Calculated properties

## Li4MnOCl4 (P-3m1)
r2SCAN meta-GGA results
cell volume per atom: 15.4 Å³/atom

## PbLu2O4 (Cmcm)
HSE06 hybrid DFT results
cell volume per atom: 14.6 Å³/atom

## TiNiPd2 (Cmcm), no spin
r2SCAN meta-GGA results
cell volume per atom: 13.7 Å³/atom

## Li3Co2O6 (Fdd2)
r²SCAN+U results
cell volume per atom: 8.7 Å³/atom